Simulation summary

r2SCAN ΔSCF on r2SCAN+rVV10 geometries run on (101) face of alpha-cristobalite (SiO₂) bearing 4.9 NH₂ groups per square nanometer, Sn atom (in C6H18N3Sn; bonded to 3 N, and to N of the surface) of the adsorbed product of the step N-H* + Sn(NMe2)4 → N-Sn(NMe2)3* + HNMe2, coverage = 0.61/nm2 (remark: not checked against measurements; one of several forms of this termination; the surface is metastable, as it has a lower form; the product may have lower forms) finished: ΔBE of Sn 3d5/2 vs. 4-fold N-coordinated Sn in gas-phase Sn(N(CH3)2)4 = -0.73 eV, initial-state part of the Sn 3d5/2 shift (relative to Sn bonded to 4 N in gaseous Sn(NMe2)4) = -0.19 eV, final-state (screening) part of the Sn 3d5/2 shift (relative to Sn bonded to 4 N in gaseous Sn(NMe2)4) = -0.54 eV